First-principles data

Na2AgCuI4 (P-42m) / PBE+D3 / mean electron mass 0.24 electron masses
Al3NP2 (Pm) / DFT (r2SCAN) / mean electron mass 0.57 electron masses
CsRbTeBr6 (F-43m) / DFT-PBE / mean electron mass 0.48 electron masses
Al5Sb2PAs2 (Cm) / DFT (r2SCAN) / mean electron mass 0.34 electron masses
MgZnGe2O6 (R3) / DFT-PBEsol / mean electron mass 0.28 electron masses
Sc4In2AlGaN8 (Fmm2) / rev-vdW-DF2 (remark: doubtful) / mean electron mass 0.75 electron masses
Pb2SnSeTe2 (Imm2) / DFT (r2SCAN) / mean electron mass 0.15 electron masses
WMoS2Se2 (Cm), two-dimensional structure, N = 3 layers / PBE+D3(BJ) (remark: doubtful) / mean electron mass 0.79 electron masses
Sc2AlInN4 (Pmm2) / DFT (LDA) / mean electron mass 0.55 electron masses
MgCd2Zn3O6 (C2) / PBE+D4 / mean electron mass 0.12 electron masses
Sb2S3 (Pnma) / r2SCAN+D3(BJ) / mean electron mass 0.46 electron masses
δ-gallium monoselenide (P63mc), two-dimensional structure, N = 2 layers / r2SCAN+D3(BJ) / mean electron mass 0.16 electron masses
InGaS2 (R3m), two-dimensional structure, N = 3 layers / PBE+D3(BJ) / mean electron mass 0.21 electron masses
InGaAlP3 (P3m1) / LAK / mean electron mass 0.18 electron masses
Sn2S3Se (Cm), two-dimensional structure, 1L / r2SCAN+D3(BJ)-ATM (remark: doubtful) / mean electron mass 0.36 electron masses
dibismuth tritelluride (R-3m), two-dimensional structure, 1L / r2SCAN+rVV10 / mean electron mass 0.11 electron masses
CaMg2CdN2I2 (Cmm2) / DFT-PBEsol / mean electron mass 0.45 electron masses
Sc2InGaN4 (Pmm2) / DFT-PBEsol (remark: doubtful) / mean electron mass 0.55 electron masses
Al3In3Ga2P2As6 (Pm) / DFT-PBEsol / mean electron mass 0.06 electron masses
Sc4AlInN6 (Pm) / WC (remark: doubtful) / mean electron mass 0.39 electron masses
Cd3Zn3Se3Te2S (Cm) / DFT-PBEsol / mean electron mass 0.08 electron masses
InGa2Al3AsP5 (Cm) / DFT (r2SCAN) (remark: doubtful) / mean electron mass 0.25 electron masses
ScInGa2O6 (Cm) / DFT-PBEsol / mean electron mass 0.30 electron masses
Cd2In3AlO8 (R-3m) / DFT-PBEsol / mean electron mass 0.19 electron masses